PBEsol+DMFT gives cubic K2VMnF6 (potassium vanadium manganese fluoride) [Fm-3m, cubic] a largest persistent d-electron local moment in the paramagnet of 4.918 μB and a largest unscreened (instantaneous) d-shell local moment of 4.926 μB.
PBEsol+DMFT gives C16 Zr2Ni a largest persistent d-electron local moment in the paramagnet of 0.030 μB, a largest unscreened (instantaneous) d-shell local moment of 1.039 μB and a quasiparticle mass enhancement of 1.051.
PBEsol+DMFT gives wolframite-type NiMoO4 [P2/c] (+2% biaxial strain in the (010) plane) (remark: not the ground state) a largest persistent d-electron local moment in the paramagnet of 1.844 μB and a largest unscreened (instantaneous) d-shell local moment of 1.893 μB.
PBEsol+DMFT gives tetragonal W-Ti-Al compound W5TiAl2 [P-4m2, tetragonal] a largest persistent d-electron local moment in the paramagnet of 0.101 μB, a largest unscreened (instantaneous) d-shell local moment of 1.598 μB and a quasiparticle mass enhancement of 1.035.
PBEsol+DMFT predicts that tetragonal Ta-Co compound Ta2Co [I4/mcm, tetragonal] has a largest persistent d-electron local moment in the paramagnet of 0.078 μB, a largest unscreened (instantaneous) d-shell local moment of 1.434 μB and a quasiparticle mass enhancement of 1.076.
PBEsol+DMFT predicts that cubic Ba2RuZnO6 (barium ruthenium zinc oxide) [Fm-3m, cubic] (remark: not the ground state) has a largest persistent d-electron local moment in the paramagnet of 1.393 μB, a largest unscreened (instantaneous) d-shell local moment of 2.081 μB and a quasiparticle mass enhancement of 2.123.
PBEsol+DMFT predicts that trigonal Sr-Mn-Bi compound SrMn2Bi2 [P-3m1, trigonal] (on the lattice of CaMn2Bi2) has a largest persistent d-electron local moment in the paramagnet of 3.978 μB and a largest unscreened (instantaneous) d-shell local moment of 4.048 μB.
PBEsol+DMFT predicts that hexagonal Sr-Co-Al compound SrCo3Al2 [P6/mmm, hexagonal] has a largest persistent d-electron local moment in the paramagnet of 0.622 μB, a largest unscreened (instantaneous) d-shell local moment of 1.450 μB and a quasiparticle mass enhancement of 2.373.